{"formula": "Na2YBiTe4", "sg": "P2/m", "xc": "r²SCAN", "minimum distance from Na to its nearest neighbors [Å]": 3.238, "longest Na bond length in the first coordination shell [Å]": 3.278}
{"formula": "KNaLi₂Be₄P₄", "sg": "C2/m, #12", "xc": "r²SCAN", "minimum distance from Na to its nearest neighbors [Å]": 3.185, "longest Na bond length in the first coordination shell [Å]": 3.671}